Q: What does r²SCAN+rVV10//rev-vdW-DF2 give for MeCp-precovered Rh(211) (1.7 ligands/nm²) with adsorbed HCOOH (lateral cell area: 1.78 nm²) (remark: the same calculation in rev-vdW-DF2 missed its lab check on clean surfaces; the layer has a lower arrangement that the search missed; the slab's lower magnetic state isn't used; the clean surface's cell may differ in width)?
A: The change in adsorption energy from the clean surface (positive if weaker) is 0.00 eV.

Task: estimate the optB88-vdW//rev-vdW-DF2 result for a chemisorbed I atom on acac-modified Ru(0001) (ligand density 2.5 nm⁻²) (1.59 nm² cell, acac: acetylacetonate) (remark: the same calculation in rev-vdW-DF2 missed its lab check on clean surfaces; the clean surface's cell may differ in width).
Answer: change in adsorption energy from the clean surface (positive if weaker) 0.11 eV

Q: What does rev-vdW-DF2 give for Ir(PF₃)₄ on N/Ir(111) at an N precoverage of 3.7 atoms/nm² (lateral cell area: 1.61 nm²) (remark: this method missed its lab check on clean surfaces; an adsorbed state may be short-lived; it binds differently on the clean surface)?
A: The change in adsorption energy from the clean surface (positive if weaker) is 0.46 eV.

Task: estimate the r²SCAN+rVV10//rev-vdW-DF2 result for OH on C₆H₆/Mo(321) at a precoverage of 1.2 C₆H₆/nm² (lateral cell area: 1.67 nm²) (remark: the same calculation in rev-vdW-DF2 missed its lab check on clean surfaces; the clean surface's cell may differ in width).
Answer: change in adsorption energy from the clean surface (positive if weaker) 0.09 eV